HSEsol gives Y3ScO6 in P3m1 a calculated band gap Eg of 5.36 eV.